Calculated properties

RuGe [Pm-3m, cubic], -2.4% uniaxial strain along [001]
functional: LDA
volume per atom: 13.0 A^3/atom

Cu2SnGeO6 [R3, rhombohedral]
functional: LDA
crystal density: 6.772 g cm⁻³
mean nearest-neighbour distance: 1.940 angstrom
unit-cell parameter a: 5.098 angstrom
lattice parameter c: 13.54 angstrom
mean radius of the first coordination shell around the copper site: 2.041 angstrom

TiSi3C4 [P-4m2, tetragonal], +1.2% uniaxial strain along [001]
functional: GGA-PBEsol
energy difference ΔE with respect to the unstrained lattice: 1.277 meV atom⁻¹
tension-positive uniaxial stress: 3.235 GPa

ordered Sn0.5Ge0.5 [I-4m2, tetragonal], -1% uniaxial strain along [110]
functional: GGA-PBEsol
Fermi-level density of states: 0.432 states/eV per atom
mean Fermi velocity ⟨vF⟩: 12.60 10⁵ m/s
energy difference ΔE with respect to the unstrained lattice: 0.927 meV atom⁻¹
tension-positive uniaxial stress: -1.082 GPa

BaSc2SnO6 [R32, rhombohedral], at 8 GPa
functional: PET-OMat-S (machine-learned potential)
volume per atom: 13.1 A^3/atom

ordered Ta0.75Nb0.25C [C2/m, monoclinic], -0.8% uniaxial strain along [010]
functional: PET-OMat-S (machine-learned potential)
volume per atom: 11.2 A^3/atom

BaTiTe3 [P63/mmc, hexagonal]
functional: SevenNet-0 (machine-learned potential)
VRH shear modulus G: 3.31 GPa
Young's modulus E in the Hill approximation: 9.58 GPa
single-crystal elastic constant C11: 40.35 GPa
single-crystal elastic constant C12: 31.91 GPa
single-crystal elastic constant C13: 22.80 GPa
single-crystal elastic constant C33: 33.60 GPa

Y2O2Se (yttrium oxyselenide) [P-3m1, trigonal], +2% uniaxial strain along [0001]
functional: GGA-PBE
static dielectric constant: 15.7